DFT results

When Ca2RhTiO6 (P2_1/c) (for T = 600 K) is calculated with r2SCAN meta-GGA, the lattice thermal conductivity within one 100 nm grain (a) is 2.7 W/(m K), the lattice thermal conductivity within one 100 nm grain (b) is 2.8 W/(m K) and the lattice thermal conductivity within one 100 nm grain (c) is 3.0 W/(m K).

When SrCo6O11 (P6_3/mmc) (for T = 600 K) is calculated with r²SCAN+U, the lattice thermal conductivity within one 100 nm grain (a) is 5.3 W/(m K), the lattice thermal conductivity within one 100 nm grain (b) is 5.3 W/(m K) and the lattice thermal conductivity within one 100 nm grain (c) is 3.6 W/(m K).

We ran r2SCAN meta-GGA on LaPO4 (P21/c) (at 300 K) and found that its lattice thermal conductivity within one 100 nm grain (a) is 3.3 W/(m K), its lattice thermal conductivity within one 100 nm grain (b) is 2.4 W/(m K) and its lattice thermal conductivity within one 100 nm grain (c) is 2.9 W/(m K).

We ran r²SCAN+rVV10 on YH2Br (P-3m1) (for T = 300 K) and found that its lattice thermal conductivity within one 100 nm grain (a) is 8.9 W/(m K), its lattice thermal conductivity within one 100 nm grain (b) is 8.9 W/(m K) and its lattice thermal conductivity within one 100 nm grain (c) is 0.71 W/(m K).